{"formula": "RuNiGeSi(001) surface", "sg": "P2_1", "case": "9.4 Å film", "xc": "PBEsol", "E_surf [J/m²]": 1.90}
{"formula": "LiSbSe2(010) surface", "sg": "P2_1/m", "case": "14.4 Å film", "xc": "revPBE+D3(BJ)", "remark": "doubtful: it includes the strain energy of another functional's geometry", "E_surf [J/m²]": 0.40}
{"formula": "GdPt3(111) surface", "sg": "Pm-3m", "case": "9.4 Å film", "xc": "MACE-MPA-0 (machine-learned potential)", "E_surf [J/m²]": 1.37}
{"formula": "HgZnSeTe(11-20) surface", "sg": "P3m1", "case": "8.6 Å film", "xc": "LAK", "remark": "doubtful: it includes the strain energy of another functional's geometry", "E_surf [J/m²]": 0.20}
{"formula": "NaCl-type sodium hydride(001) surface", "case": "7.2 Å film", "xc": "r2SCAN", "E_surf [J/m²]": 0.26}
{"formula": "stishovite (silicon(IV) oxide)", "sg": "P4_2/mnm", "case": "(100)-oriented surface, 6.3 Å film", "xc": "BKS (force field)", "E_surf [J/m²]": 3.02, "measured": "SiO2 (phase not stated): mean surface energy = 0.307 J/m² (silica)"}
{"formula": "CdSnAs2", "sg": "R-3m", "case": "(11-20) surface, 4.0 Å film", "xc": "rSCAN", "remark": "doubtful: it includes the strain energy of another functional's geometry", "E_surf [J/m²]": 0.27}
{"formula": "FeCo(110) surface", "sg": "Pm-3m", "case": "9.9 Å film", "xc": "PBEsol", "E_surf [J/m²]": 2.61}
{"formula": "GaAlAs2", "sg": "P3m1", "case": "(11-20) surface, 8.1 Å film", "xc": "PBE", "E_surf [J/m²]": 0.55}
{"formula": "NaCl-type thallium monobromide(001) surface", "case": "16.9 Å film", "xc": "PBE+rVV10L", "remark": "doubtful: it includes the strain energy of another functional's geometry", "E_surf [J/m²]": 0.15}
{"formula": "rock-salt indium monophosphide(001) surface", "sg": "Fm-3m", "case": "8.2 Å film", "xc": "PET-OMat-S (machine-learned potential)", "E_surf [J/m²]": 0.34, "measured": "InP (F-43m): surface energy = 0.86 J/m² ((110) face, fracture surface energy)"}
{"formula": "galena (PbS)", "sg": "Fm-3m", "case": "(110) surface, 12.5 Å film", "xc": "PET-OMAD-S (machine-learned potential)", "E_surf [J/m²]": 0.39}
{"formula": "TiMoRe2", "sg": "Fm-3m", "case": "(110) surface, 6.6 Å film", "xc": "r2SCAN+SOC", "remark": "doubtful: it includes the strain energy of another functional's geometry", "E_surf [J/m²]": 3.31}
{"formula": "CdTe (cadmium(II) telluride)", "case": "(110)-oriented surface, 4.7 Å film", "xc": "vdW-DF-C09", "E_surf [J/m²]": 0.38}
{"formula": "BaClBr", "sg": "P4/nmm", "case": "(100) surface, 12.3 Å film", "xc": "SCAN", "remark": "doubtful: it includes the strain energy of another functional's geometry", "E_surf [J/m²]": 0.29}
{"formula": "LaAuGe(11-20) surface", "sg": "P6_3mc", "case": "4.5 Å film", "xc": "MACE-MPA-0 (machine-learned potential)", "E_surf [J/m²]": 1.02}
{"formula": "RbNaHI(110) surface", "sg": "P4mm", "case": "6.1 Å film", "xc": "AM05", "E_surf [J/m²]": 0.09}
{"formula": "GeSiO4(010) surface", "sg": "Cc", "case": "4.4 Å film", "xc": "PET-MAD-S 1.6 (machine-learned potential)", "E_surf [J/m²]": 0.55}
{"formula": "TaReSi4(100) surface", "sg": "C2/m", "case": "7.9 Å film", "xc": "PBE", "E_surf [J/m²]": 1.96}
{"formula": "HfSiTe4(110) surface", "sg": "Cmc2_1", "case": "11.4 Å film", "xc": "PET-MAD-S 1.6 (machine-learned potential)", "E_surf [J/m²]": 0.64}
{"formula": "MnSiSb2", "sg": "P3m1", "case": "(11-20) surface, 6.0 Å film", "xc": "PET-OMat-S (machine-learned potential)", "E_surf [J/m²]": 0.26}
{"formula": "ZnPbNP(11-20) surface", "sg": "P3m1", "case": "3.8 Å film", "xc": "rVV10", "remark": "doubtful: it includes the strain energy of another functional's geometry", "E_surf [J/m²]": 0.61}
{"formula": "ZrSiO4", "sg": "F-43m", "case": "(110) surface, 8.8 Å film", "xc": "rigid-ion Morse (force field)", "E_surf [J/m²]": 1.49}
{"formula": "rhombohedral germanium(II) telluride(11-20) surface", "case": "8.4 Å film", "xc": "LAK", "remark": "doubtful: it includes the strain energy of another functional's geometry", "E_surf [J/m²]": 0.17}